DFT results

Compound & System & Method & Remark & Result \\
\hline
COH* dissociation into OH* and C* on Pt(111) & - & harmonic transition-state theory on RPBE//rev-vdW-DF2 & - & log10(k_f/s⁻¹) at 200 °C -9.8; log10(k_f/s⁻¹) at 300 °C -5.9; log10(k_f/s⁻¹) at 400 °C -3.1; log10(k_rev/s⁻¹) at 300 °C, per site at unit coverages 7.9 \\
breakdown of SiCl2CH2CHCH2 already adsorbed on Ni/Si-terminated NiSi(111) into CH2CHCH2* and SiCl2* & - & harmonic transition-state theory on optB88-vdW//rev-vdW-DF2 & the same calculation in rev-vdW-DF2 missed its lab check on barriers; the saddle has no imaginary mode on a rigid slab & log10(k_f/s⁻¹) at 200 °C -2.5; log10(k_f/s⁻¹) at 300 °C 0.2; log10(k_f/s⁻¹) at 400 °C 2.1; log10(k_rev/s⁻¹) at 300 °C, per site at unit coverages -3.7 \\
reaction Rh(C2H4)(Cp)* → Rh(C2H4)* + (Cp)* on Rh(211) & - & harmonic transition-state theory on rev-vdW-DF2 & this method missed its lab check on barriers; no saddle, as the path falls straight to the products & log10(k_f/s⁻¹) at 200 °C 12.6; log10(k_f/s⁻¹) at 300 °C 12.7; log10(k_f/s⁻¹) at 400 °C 12.7; log10(k_rev/s⁻¹) at 300 °C, per site at unit coverages 6.3 \\
CH3CH2C(O)CCHC(a) → CH3CHC(O)CCHC(a) + H(a) on the Mo(110) facet & - & harmonic transition-state theory on optB88-vdW//rev-vdW-DF2 & the same calculation in rev-vdW-DF2 missed its lab check on barriers & log10(k_f/s⁻¹) at 200 °C 6.1; log10(k_f/s⁻¹) at 300 °C 7.3; log10(k_f/s⁻¹) at 400 °C 8.0; log10(k_rev/s⁻¹) at 300 °C, per site at unit coverages 5.3 \\
SiH2F(ads) → SiHF(ads) + H(ads) on Si-terminated IrSi(011) (axes b < a < c) & - & harmonic transition-state theory on optB88-vdW//rev-vdW-DF2 & the same calculation in rev-vdW-DF2 missed its lab check on barriers; no saddle, as the path falls straight to the products & log10(k_f/s⁻¹) at 200 °C 8.9; log10(k_f/s⁻¹) at 300 °C 9.4; log10(k_f/s⁻¹) at 400 °C 9.8; log10(k_rev/s⁻¹) at 300 °C, per site at unit coverages 7.1 \\
reaction Ti(CH3CH(CH3)O)4(NH2)* → Ti(CH3CH(CH3)O)4(NH)* + H* on N/Ti-terminated TiN(100) & - & harmonic transition-state theory on optB88-vdW//rev-vdW-DF2 & the same calculation in rev-vdW-DF2 missed its lab check on barriers & log10(k_f/s⁻¹) at 200 °C -0.4; log10(k_f/s⁻¹) at 300 °C 2.0; log10(k_f/s⁻¹) at 400 °C 3.7; log10(k_rev/s⁻¹) at 300 °C, per site at unit coverages 7.3 \\
transfer of C2H5 from adsorbed Ru(C2H5) to the Ru(10-15) surface, leaving a Ru adatom & - & harmonic transition-state theory on r2SCAN+rVV10//rev-vdW-DF2 & the same calculation in rev-vdW-DF2 missed its lab check on barriers & log10(k_f/s⁻¹) at 200 °C 7.0; log10(k_f/s⁻¹) at 300 °C 8.1; log10(k_f/s⁻¹) at 400 °C 8.8; log10(k_rev/s⁻¹) at 300 °C, per site at unit coverages 9.0 \\
decomposition of surface-bound SiF2I to SiFI* and F* on Ru/Si-terminated CsCl-type RuSi (110) & - & harmonic transition-state theory on r2SCAN+rVV10//rev-vdW-DF2 & the same calculation in rev-vdW-DF2 missed its lab check on barriers & log10(k_f/s⁻¹) at 200 °C -2.1; log10(k_f/s⁻¹) at 300 °C 0.5; log10(k_f/s⁻¹) at 400 °C 2.3; log10(k_rev/s⁻¹) at 300 °C, per site at unit coverages 10.7 \\
the reaction WCl5* + Si* → WCl4* + SiCl* on Si-terminated tetragonal WSi2(112) & - & harmonic transition-state theory on optB88-vdW//rev-vdW-DF2 & the same calculation in rev-vdW-DF2 missed its lab check on barriers; a lower path, on which other bonds change too, may exist; a reactant or product has no intact minimum & log10 of the forward rate constant in s⁻¹ at 200 °C, per site at unit coverages 2.2; log10 of the forward rate constant in s⁻¹ at 300 °C, per site at unit coverages 4.0; log10 of the forward rate constant in s⁻¹ at 400 °C, per site at unit coverages 5.3 \\
TaF3* → TaF2* + F* on the N-terminated ε-TaN(10-11) surface & - & harmonic transition-state theory on rev-vdW-DF2 & this method missed its lab check on barriers & log10(k_f/s⁻¹) at 200 °C 8.4; log10(k_f/s⁻¹) at 300 °C 9.1; log10(k_f/s⁻¹) at 400 °C 9.7; log10(k_rev/s⁻¹) at 300 °C, per site at unit coverages 4.4; log10 γ at 300 °C, γ = reaction probability per gas-surface collision 0.0 \\
Ni(CH2CHCH2)_ad → Ni(CH2CHCH)_ad + H_ad on δ-Ni2Si (100) (Ni-terminated, axes b < a < c) & - & harmonic transition-state theory on rev-vdW-DF2 & this method missed its lab check on barriers & log10(k_f/s⁻¹) at 200 °C 5.9; log10(k_f/s⁻¹) at 300 °C 7.1; log10(k_f/s⁻¹) at 400 °C 8.0; log10(k_rev/s⁻¹) at 300 °C, per site at unit coverages 10.6 \\
CHNH(a) → CH(a) + NH(a) on the tungsten (110) surface & - & harmonic transition-state theory on optB88-vdW//rev-vdW-DF2 & the same calculation in rev-vdW-DF2 missed its lab check on barriers & log10(k_f/s⁻¹) at 200 °C 8.5; log10(k_f/s⁻¹) at 300 °C 9.3; log10(k_f/s⁻¹) at 400 °C 9.8; log10(k_rev/s⁻¹) at 300 °C, per site at unit coverages -3.6 \\
dissociation of SiBrI3* into SiBrI2* and I* on Si-terminated hexagonal MoSi2(10-11) & - & harmonic transition-state theory on RPBE//rev-vdW-DF2 & the reactant is unbound in this method, so this means little & log10(k_f/s⁻¹) at 200 °C 6.9; log10(k_f/s⁻¹) at 300 °C 8.0; log10(k_f/s⁻¹) at 400 °C 8.7 \\
Co(CH2CHCH)(CO)3(a) → Co(CO)3(a) + CH2CHCH(a) on the cobalt (0001) surface & - & harmonic transition-state theory on RPBE//rev-vdW-DF2 & the saddle is mainly another motion than the bond's breaking & log10(k_f/s⁻¹) at 200 °C 12.5; log10(k_f/s⁻¹) at 300 °C 12.7; log10(k_f/s⁻¹) at 400 °C 12.8 \\
CH2CH* → C2H2* + H* on Si-terminated TiSi(210) (b < c < a) & - & harmonic transition-state theory on optB88-vdW//rev-vdW-DF2 & the same calculation in rev-vdW-DF2 missed its lab check on barriers & log10(k_f/s⁻¹) at 200 °C 4.9; log10(k_f/s⁻¹) at 300 °C 6.3; log10(k_f/s⁻¹) at 400 °C 7.2; log10(k_rev/s⁻¹) at 300 °C, per site at unit coverages 6.6 \\
reaction Cu(hfac)2* → Cu(hfac)* + hfac* on Al-terminated θ-CuAl2(001) precovered with 15.9 Al per nm² & 1.83 nm² cell, hfac: hexafluoroacetylacetonate & harmonic transition-state theory on RPBE//rev-vdW-DF2 & it may split as it lands; may be too fast, as any rise to the separated fragments isn't counted & log10(k_f/s⁻¹) at 200 °C 11.2; log10(k_f/s⁻¹) at 300 °C 11.4; log10(k_f/s⁻¹) at 400 °C 11.5 \\